Calculated properties

Brittle cleavage parallel to the (011) crystallographic plane of Cu3Sn (#59) (D0a structure, axes b < c < a) was studied in DFT-r2SCAN (remark: this method missed its lab check; leaves out plastic flow and lattice trapping), where its Griffith mode-I fracture toughness (lowest over the crack front's directions) equals 0.57 MPa m^0.5 and its Griffith mode-I fracture toughness (highest over the crack front's directions) equals 0.59 MPa m^0.5. Within DFT-r2SCAN, brittle cleavage parallel to the (111) crystallographic plane of BN (boron nitride) (#216) (remark: this method missed its lab check; may depend on the slab's thickness; the slab has begun to turn into another phase; leaves out plastic flow and lattice trapping) is found to have a Griffith mode-I fracture toughness of 2.80 MPa m^0.5. Within DFT-r2SCAN, brittle cleavage parallel to the (0001) crystallographic plane of Sc (scandium) (#194) (remark: this method missed its lab check; a lower, probably false magnetic state was set aside; leaves out plastic flow and lattice trapping) is found to have a Griffith mode-I fracture toughness of 0.466 MPa m^0.5.